* gas-phase dissociation GaMeF → GaMe + F: ωB97M-V//ωB97X-D3(BJ) (remark: not checked against measurements) bond dissociation energy D_0 3.97 eV
* ruthenium aluminide (Pm-3m, #221), freestanding (110) thin film (t = 2.95 nm), 14 atomic planes, ordered array of 7.9 F adatoms per nm² on the upper surface, at 300 K, current flow in the [001] direction, resolved by projecting onto atom-centered spheres: r²SCAN (remark: magnetic here, unlike the bulk, perhaps spuriously; functionals differ widely on its moments) relative contribution of adsorbed fluorine to the ballistic conductance 0.2 %, layer-resolved ballistic conductance fraction (layer 1 from the top, mixed Al–Ru plane) 6.8 %, layer-resolved ballistic conductance fraction (layer 2 from the top, mixed Al–Ru plane) 7.2 %, layer-resolved ballistic conductance fraction (layer 3 from the top, mixed Al–Ru plane) 6.1 %, layer-resolved ballistic conductance fraction (layer 4 from the top, mixed Al–Ru plane) 7.5 %, layer-resolved ballistic conductance fraction (layer 5 from the top, mixed Al–Ru plane) 7.3 %
* one calcium atom on free-standing monolayer 1H-WS2 with one tungsten vacancy, activated state for permeation through the membrane: r²SCAN+rVV10 vertical distance from the sheet midplane 1.97 Å, Bader partial charge of calcium 1.48 e, Hirshfeld atomic spin moment, Ca 0.00 μ_B, total magnetisation 0 μ_B, closest Ca–S distance 2.47 Å, E_def(sheet) 1.85 eV
* Ir (Fm-3m), randomly placed interstitial C atoms, 5.8 per 100 lattice sites, atoms at rest, averaged over directions: PBEsol + Kubo-Greenwood (remark: not checked against measurements; spin-orbit coupling, which is left out, would probably raise it) residual electrical resistivity 11.9 μΩ-cm, residual resistivity per unit defect concentration 2.1 μΩ cm per % of sites
* an O vacancy near the interface of SiO2 on Si(001) under 1.5% biaxial tension, 2.7 Å into the amorphous SiO2 from interface 1, at a site bonded to 2 Si: r²SCAN (remark: one site in one model; not converged with the cell's size; the same calculation in HSE06 missed its lab check) effective correlation energy U_eff at charge state +1 -2.13 eV
* a free-standing (110) film of 6 cation layers cut from tetragonal (P42/nmc) ZrO2, indexed on a 3.6 × 3.6 × 5.2 Å cell, with 1 × (3 O replaced by 2 N) on each face per 26 Å² cell: HSE06 on r²SCAN+rVV10 geometries (remark: not checked against measurements; it may have no barrier to the lower form; only metastable) surface energy per unit area (mean of both faces, relative to the crystal and free NH3 and H2O at 0 K) 4.6 J m⁻², E_form referenced to monoclinic P21/c bulk and free molecular NH3 and H2O at 0 K 1356.1 meV per cation, substitution energy relative to the bare film per 3 O replaced with 2 N, with NH3 as reactant and H2O as product (negative if favourable) 4.618 eV, absolute electrostatic potential energy difference between the vacuum regions on either side of the slab 1.84 eV, ionisation energy minus that of the adsorbate-free film (taken from the bulk valence band edge, mean of both sides) -0.74 eV
* gas-phase dissociative electron attachment e⁻ + AuMe(C2H4) → Au(C2H4)⁻ (as loosely held pieces) + CH3: PBE0-D3(BJ)//ωB97X-D3(BJ) (remark: not checked against measurements) thermochemical threshold E_th(0 K) 1.57 eV
* an interstitial H2 molecule in amorphous In-Ga-Zn oxide (In:Ga:Zn = 5:1:3): HISS (remark: a learned potential made the glass; not checked against measurements) SD across sites bordering voids of the minimum one-step dissociation barrier of H2 to M–H and OH (charge state 0) 0.17 eV, standard deviation across sites next to voids of the minimum single-jump diffusion barrier of H2 (q = 0) 0.63 eV
* the gas-phase insertion SiH3N(CH3)2 + SiF2 → CH3N(CH3)SiH2SiHF2: ωB97M-V//ωB97X-D3(BJ) Eckart tunnelling factor κ at 100 °C for the highest TS 1.1, Eckart tunnelling factor κ at 200 °C for the highest TS 1.1, Eckart tunnelling factor κ at 300 °C for the highest TS 1, Eckart tunnelling factor κ at 400 °C for the highest TS 1
* one Ta atom on free-standing monolayer 1T-HfS2 with two S vacancies, one in each face and as close as they can be: r²SCAN+rVV10 (remark: this method missed its lab check) maximum binding energy over all sites, relative to the free atom (positive = bound) 6.07 eV, E_TS (through-sheet penetration, free atom = 0) -4.18 eV, energy change on moving one Ta atom from the bulk to its most stable site 2.24 eV, energy relative to bulk Ta at the transition state for passing through 4.13 eV, energy at the global minimum site vs. adatom on the pristine sheet -0.90 eV, transition-state energy for passing through the sheet, relative to an adatom on the pristine sheet 0.99 eV
* initially bare Si0.5Ge0.5(100), with buckled dimers (p(2×2)), after adsorbing 3.3 Br per nm², removal of one surface atom as GeBr4(g), surface unit cell of 1.23 nm²: HSE06//r²SCAN+rVV10 (remark: not checked against measurements; an upper bound; one random arrangement of the alloy) E_rem, lowest value among the sites found, any ligands sourced from the surface 6.07 eV
* oxygen vacancy point defect in non-crystalline InGaZnO4, realization no. 4 of the 168-atom cell: DD-PBE0 (remark: a learned potential made the glass; not checked against measurements) (+2/0) charge transition level below the conduction band minimum, between the most stable site of each charge state 0.15 eV